Simulation summary

4H-SiC (space group P63mc), interstitial Mg, 4H polytype, charge +2, no free-carrier scattering, 1e20 defects/cm³, averaged over directions by PBEsol (partly with r²SCAN force constants) + T-matrix and Boltzmann transport (remark: the same calculation in r2SCAN missed its lab check on dopants that give free carriers; the defect's scattering is probably a little low; from a small supercell, whose images affect the defect strongly) → relative lowering of the 300 K lattice thermal conductivity 38 %, extra thermal resistivity at T = 300 K 1.4 m K/kW